Simulation summary

Formula & Symmetry & System & Functional & Remark & Result \\
\hline
gas-phase dissociative attachment (e + PH₂(CF₃) → CF₃⁻ + PH₂) & - & - & B2GP-PLYP-D3(BJ)//ωB97X-D3(BJ) & not checked against measurements & thermodynamic threshold energy at 0 K 1.31 eV \\
fluorine substituting for oxygen in amorphous indium gallium zinc oxide (In:Ga:Zn = 1:2:1) & - & O site originally coordinated by Ga (1.84 Å), Zn (1.92 Å) and In (2.10 Å), EF at the CBM, referenced to ½F₂ and ½O₂ & DD-PBE0 & a learned potential made the glass; not checked against measurements; one site in one model & formation energy of the defect in the +1 charge state -0.06 eV; formation energy of the defect in the -1 charge state 0.00 eV \\
Lu5Si3 & P63/mcm & r2SCAN structure & LAK + Boltzmann transport with a constant relaxation time & the same calculation in r2SCAN missed its lab check on Hall coefficients for a constant mean free path & ordinary RH at 295 K (H ∥ a, low-field limit, negative if electron-like) -15.5 ×10⁻¹⁰ m³/C; initial slope dρ_H/dB of the ordinary Hall resistivity at 295 K for B ∥ c (negative if electron-like) -26.0 ×10⁻¹⁰ m³/C; low-field ordinary Hall constant at 295 K, averaged over field directions (positive if hole-like) -19.0 ×10⁻¹⁰ m³/C \\
amorphous SiO2 with 4.1 OH per nm² & - & reaction O-H* + Hf(NEtMe)4 → O-Hf(NEtMe)3* + HNEtMe (Hf(NEtMe)4 = tetrakis(ethylmethylamido)hafnium) at a full inhibitor layer of acetic acid (bound by AcOH + OH* → C2H3O2* + H2O; 3.4 per nm²), less one molecule per cell,, 1.45 nm² cell, gas at 10 Pa & transition-state theory on optB88-vdW//r2SCAN+rVV10 & not checked against measurements; one patch of a glass that a learned potential made; the separated products may be too high; the slab has a lower form; with estimated vibrations & Ea,des of the gaseous product at 250 °C (Arrhenius) 0.62 eV; base-10 logarithm of the product desorption rate constant in s⁻¹ at 250 °C 12.1 \\
gas-phase reaction SiHMe(OEt)2 → Si(OEt)2 + CH4 & - & - & PBE0-D3(BJ) & - & enthalpy of reaction at 298 K 135.3 kJ mol⁻¹; molar reaction entropy Δ_rS_m at 298 K and 1 bar 141 J/(mol K) \\
PbNb₃S₆ & P6₃/mcm & cell and coordinates from the r²SCAN meta-GGA & HSE06 hybrid DFT & - & G/A (ballistic) across (0001) 0.0447 ×10¹⁵ S/m²; G/A (ballistic) across (101̄0) 0.241 ×10¹⁵ S/m²; G/A (ballistic) across (112̄0) 0.242 ×10¹⁵ S/m²; G/A (ballistic) across (101̄1) 0.229 ×10¹⁵ S/m² \\
amorphous InGaZnO4 with 6.9 OH per nm² & - & Ru atom (in a molecule with no bond to the surface; bonded to 10 C) of intact adsorbed Ru(EtCp)2, coverage 0.86 per nm² & r2SCAN ΔSCF on r2SCAN+rVV10 geometries & its lab check passed, but had no case like this; one small patch, and a learned potential made the glass; the surface is metastable, as it has a lower form; its calibration, in a metal, may not carry over; less sure for a transition metal in a compound & Ru 3d5/2 BE (vs. E_vac of the adsorbate-free surface, one-point calibration to experiment) 285.18 eV \\
a-InGaZnO (In:Ga:Zn = 3:1:2) & - & O atom (bonded to 3 In and 1 Zn; 3.53 Å from the defect) at interstitial H (charge -1; as a hydroxyl; nearest metals In at 2.6 Å, In at 2.6 Å, Ga at 2.7 Å, Zn at 2.8 Å and In at 3.1 Å) & HSE06 on r2SCAN geometries & such values missed their lab check; a learned potential made the glass; it may ionize in a larger cell; metals trap two of the electrons, and in HSE06 such forms are almost never as stable as charge +1 & electric quadrupole coupling constant C_Q of the O-17 nucleus 3.23 MHz \\